Calculated properties

Q: What does HLE17 give for Mg2AsN3 (Cmc21)?
A: The directionally averaged hole effective mass (harmonic mean) is 1.479 m_e and the median energy of optical transitions is 8.590 eV.

Q: What does r²SCAN+D3(BJ)-ATM give for triclinic C₁₈H₁₈Br₂N₂O₂ (P-1, No. 2) (P = 1 GPa)?
A: The directionally averaged hole effective mass (harmonic mean) is 2.787 m_e.

Task: estimate the GLLB-SC result for orthorhombic IF₅ (Cmc2₁, No. 36) (remark: doubtful).
Answer: directionally averaged hole effective mass (harmonic mean) 1.875 m_e

Task: estimate the HSE12s result for rhombohedral YSc₃O₆ (R-3, No. 148) (remark: doubtful).
Answer: directionally averaged hole effective mass (harmonic mean) 2.139 m_e

Q: What does mBEEF give for trigonal SrSiVSbO₈ (P3, No. 143) (remark: doubtful)?
A: The directionally averaged hole effective mass (harmonic mean) is 3.186 m_e.

Q: What does TASK give for orthorhombic SrMgLa₂O₅ (Immm, No. 71)?
A: The directionally averaged hole effective mass (harmonic mean) is 1.520 m_e.

Q: What does DFT-PBEsol give for rhombohedral RbAlBiH (R3m, No. 160) (remark: doubtful)?
A: The directionally averaged hole effective mass (harmonic mean) is 0.115 m_e.

Task: estimate the AM05 result for rhombohedral Hf₃Si₃N₈ (R3, No. 146) ((0001)-plane biaxial strain: +3%).
Answer: directionally averaged hole effective mass (harmonic mean) 1.692 m_e